First-principles data

a single Zn impurity in porous organosilicate glass (SiCOH) with methyl groups numbering two-thirds of the Si atoms (charge +1, mean over cells' lowest sites) was studied in r2SCAN meta-GGA (remark: this method missed its lab check; the glass is a bond-switching model), where its d_min(Zn–X), X = any neighbouring atom equals 2.19 Å.

Within r2SCAN meta-GGA, an extra Zn atom in amorphous silicon oxycarbide with 9% C and no H (charge +1, mean over cells' lowest sites) (remark: this method missed its lab check; the glass is a bond-switching model) is found to have a d_min(Zn–X), X = any neighbouring atom of 2.11 Å.

Zn on Ga's site at the As core of the 30° Shockley partial in GaAs (gallium monoarsenide) (space group No. 216) (Burgers vector 1/6⟨112⟩, line along ⟨110⟩, glide plane (111), core structure: glide set, with its core atoms paired along the line, one defect per 16.0 Å of line) was studied in r2SCAN meta-GGA, where its d_min(Zn–X) in bulk, X = any neighboring atom, charge state -1 equals 2.43 Å and its q_Löwdin(Zn), bulk, defect charge -1 equals 1.26 e.

Interstitial Zn at the Lomer edge dislocation in Si (elemental silicon) (space group No. 227) (Burgers vector 1/2⟨110⟩, line along ⟨110⟩, glide plane (001), core structure: 5/7 ring, one defect per 15.4 Å of line) was studied in r2SCAN meta-GGA (remark: the crystal between the cell's cores is strongly sheared), where its shortest interatomic distance to Zn at the core in charge state 0 equals 2.69 Å, its net atomic charge of Zn at the dislocation core from Löwdin population analysis, charge state 0 equals 0.91 e, its separation between the most favourable binding site and the centre of the dislocation core in charge state 0 equals 1.2 Å and its excess Voronoi volume of its most stable site in the clean dislocation core, for charge state 0 equals 9.2 %.

Within r2SCAN meta-GGA, an Zn atom inserted into amorphous Ta₂O₅ (charge +2, mean over cells' lowest sites) (remark: this method missed its lab check; a learned potential made the glass) is found to have a d_min(Zn–X), X = any neighbouring atom of 1.94 Å.

Within r2SCAN meta-GGA, Zn on Ge's site at the 30° Shockley partial in Ge (germanium) (space group No. 227) (Burgers vector 1/6⟨112⟩, line along ⟨110⟩, glide plane (111), core structure: glide set, with its core atoms paired along the line, one defect per 16.1 Å of line) is found to have a d_min(Zn–X) in bulk, X = any neighboring atom, charge state -2 of 2.38 Å and a q_Löwdin(Zn), bulk, defect charge -2 of 1.28 e.

an Zn atom inserted into amorphous AlN (charge +1, mean over cells' lowest sites) was studied in r2SCAN meta-GGA (remark: this method missed its lab check; a learned potential made the glass), where its d_min(Zn–X), X = any neighbouring atom equals 1.90 Å.

Zn on Al's site at the 1/2⟨110⟩ edge dislocation in Al (aluminium) (space group No. 225) (Burgers vector 1/2⟨110⟩, line along ⟨112⟩, glide plane (111), one defect per 9.8 Å of line) was studied in DFT (PBEsol), where its Zn nearest-neighbour distance at the dislocation core equals 2.64 Å, its Löwdin atomic charge of Zn at the dislocation core equals 1.24 e, its lowest-energy site to core center distance equals 3.4 Å and its excess Voronoi volume of the lowest-energy site, evaluated in the undecorated dislocation core equals -2.0 %.

Within DFT (PBEsol), Zn on W's site at the ⟨100⟩ edge dislocation in W (wolfram) (space group No. 229) (Burgers vector ⟨100⟩, line along ⟨011⟩, glide plane (011), one defect per 8.9 Å of line) is found to have a dNN(Zn) in the bulk of 2.75 Å and a Lowdin charge of Zn, bulk of 1.11 e.